DFT results

We ran DFT (r2SCAN) on Y$_2$Ga$_2$AlInN$_6$ (P1, No. 1) (ε$_{biax}$ = +1.6% in the (001) plane) and found that its calculated electronic band gap is 2.34 eV.
When α-Li$_3$AlH$_6$ (+1% strain applied along the [0001] axis) is calculated with HSE06@PBE, the calculated electronic band gap is 4.58 eV.
We ran vdW-DF-C09 on ordered In$_{0.25}$Ga$_{0.75}$Sb (R3m, No. 160) and found that its average volume per atom is 30.7 Å³ per atom.
When CdMnSe$_2$ (R-3m, No. 166) is calculated with WC, the average DOS within approximately ±0.4 eV of the Fermi level is 0.165 states/eV per atom and the maximum local spin moment is 4.299 Bohr magnetons.
We ran AM05 on Ca$_2$TiSnO$_6$ (Fm-3m, No. 225) (fixed Sr$_2$TiSnO$_6$ cell) (remark: doubtful) and found that its effective mass of electrons is 0.46 m₀.
When CaMgRb2F6 (Fm-3m) (+1% uniaxial strain along [001]) is calculated with BLYP, the calculated electronic band gap is 6.84 eV.
We ran MACE-MPA-0 (machine-learned potential) on ZrSiC$_2$ (P6$_3$mc, No. 186) and found that its average volume per atom is 13.3 Å³ per atom.
When Fe2CoNi (P-6m2) (+2% biaxial strain in the (11-20) plane) is calculated with MEAM (force field), the E(ε) − E(0) is 8.684 meV atom⁻¹ and the mean in-plane stress (negative in compression) is 6.031 GPa.
We ran DFT (LDA) on Hf$_3$O$_8$ (Cmmm, No. 65) (remark: doubtful) and found that its average DOS within approximately ±0.4 eV of the Fermi level is 1.077 states/eV per atom.
When BaPbZr$_2$O$_6$ (Amm2, No. 38) is calculated with DFT-PBE, the harmonic average of the effective mass of holes over crystal directions is 1.642 m₀.
We ran DFT (LDA) on AlB$_3$N$_3$P (P3m1, No. 156) and found that its calculated electronic band gap is 0.00 eV.
When YGaAlN3 (Imm2) is calculated with DFT-PBEsol, the effective mass of electrons is 0.18 m₀.
We ran revPBE on GaFe$_3$O$_6$ (R3, No. 146) (remark: doubtful) and found that its effective mass of electrons is 3.60 m₀.
We ran DFT-PBE on Li$_6$NiCl$_8$ (Fm-3m, No. 225) (remark: doubtful: it includes the strain energy of another functional's geometry) and found that its formation enthalpy is -1.59 eV per atom.
We ran DFT-PBEsol on SnSi2 (P-3m1) and found that its formation enthalpy is 0.18 eV per atom.
When a sheet of InGaSSe (under an in-plane biaxial strain of -0.5%) is calculated with DFT-PBEsol, the VBM depth below vacuum is 6.09 eV.
When wurtzite CuCl (P6$_3$mc, No. 186) is calculated with PBE+D4, the isotropic shear modulus μ (Hill approximation) is 9.96 GPa, the Hill Young's modulus E$_H$ is 28.08 GPa, the c$_{11}$ is 61.06 GPa, the c$_{12}$ is 46.64 GPa and the c$_{13}$ is 42.75 GPa. As measured, CuCl (F-43m) has a shear modulus of 8.9 GPa and a Young's modulus of 24.8 GPa.
When 8H-SiC (uniaxial strain ∥ [0001]: -4.5%, transverse dimensions constant) is calculated with DFT-PBEsol, the effective mass of electrons is 0.38 m₀. When unstrained SiC (α, P63mc) is measured, the electron mass is 0.6 m_e (averaged effective mass).
We ran PET-OMat-S (machine-learned potential) on ordered Sc$_{0.5}$Ga$_{0.5}$N (P-3m1, No. 164) and found that its average volume per atom is 10.7 Å³ per atom.
We ran DFT-PBEsol on TiSiC$_2$ (P3m1, No. 156) (remark: doubtful) and found that its static relative permittivity is 22.8.
When GeSb2S4 (R3m) is calculated with DFT (LDA), the average volume per atom is 21.7 Å³ per atom.
We ran DFT-PBEsol on Ag$_2$Cu$_2$PCl (P4mm, No. 99) and found that its average DOS within approximately ±0.2 eV of the Fermi level is 0.146 states/eV per atom.
We ran DFT-PBEsol on CrVO4 (Cmmm) and found that its formation enthalpy is -2.25 eV per atom.
When CsGeI$_3$ (R3m, No. 160) is calculated with DFT (r2SCAN), the formation enthalpy is -1.08 eV per atom.
We ran DFT (r2SCAN) on Ni3C (Pnma) (+3.6% uniaxial strain along [001]) and found that its unit-cell edge length a is 4.840 Å, its b-axis lattice constant is 6.631 Å, its c is 4.591 Å, its ρ$_{calc}$ is 8.478 g/cm3, its nearest-neighbor distance averaged over all atoms is 1.927 Å and its minimum first-shell coordination distance d$_{min}$ of Ni is 1.912 Å. In the lab, unstrained Ni3C (R-3c) shows a density of 7.8 g/cm³.
We ran DFT (r2SCAN) on a sheet of SnGeBi$_4$Te$_8$ and found that its calculated smallest valence-to-conduction band gap at the same k-point is 1.111 eV.
When FeSi (Fm-3m, No. 225) is calculated with DFT (r2SCAN) (remark: not the ground state; doubtful: it includes the strain energy of another functional's geometry), the ΔE (vs. P213 phase) is 759.9 meV atom⁻¹.
We ran vdW-DF-cx on SrPbNb$_2$O$_6$ (P4/mmm, No. 123) and found that its formation enthalpy is -2.70 eV per atom.
When Co$_4$HfTiSi$_4$ (Cmmm, No. 65) is calculated with RPBE, the average DOS within approximately ±0.2 eV of the Fermi level is 0.570 states/eV per atom.
We ran DFT (LDA) on PbHfO$_3$ (P4mm, No. 99) and found that its ΔE (vs. Pm-3m phase) is -31.31 meV atom⁻¹.
We ran GFN1-xTB (tight binding) on ordered Sn$_{0.5}$Ge$_{0.5}$ (F-43m, No. 216) (ε$_{biax}$ = -1.5% in the (110) plane) and found that its E(ε) − E(0) is 3.546 meV atom⁻¹ and its mean in-plane stress (negative in compression) is -1.377 GPa.
We ran r²SCAN+D3(BJ) on ZrSnS3Se (P3m1) (-0.75% biaxial strain in the (0001) plane) and found that its effective mass of electrons is 0.55 m₀.